Computed values

5-layer stack of MoS2 in AbA BaB CbC BaB AbA stacking, sites lettered from the bottom, anions in capitals | r2SCAN+rVV10 (remark: not checked against measurements) | E_b per interface 22.25 meV/Å² | potential step (top vacuum minus bottom vacuum) 0.0 mV | P_2D (out of plane, positive upward) 0.000 pC/m
5-layer stack of BN in Ab Bc Cb Bc Cb stacking, sites lettered from the bottom, anions in capitals | r2SCAN+rVV10 (remark: not checked against measurements) | E_b per interface 21.40 meV/Å² | potential step (top vacuum minus bottom vacuum) 120.2 mV | P_2D (out of plane, positive upward) 1.064 pC/m
5-layer stack of WSe2 in AbA BcB CaC AbA CaC stacking, sites lettered from the bottom, anions in capitals | LDA (remark: not checked against measurements; the LDA lacks long-range dispersion) | E_b per interface 12.45 meV/Å²
3-layer WS2 with AbA BaB AbA stacking, sites lettered from the bottom, anions in capitals | r2SCAN+rVV10 (remark: not checked against measurements) | E_b per interface 22.44 meV/Å² | potential step (top vacuum minus bottom vacuum) 0.0 mV | P_2D (out of plane, positive upward) 0.000 pC/m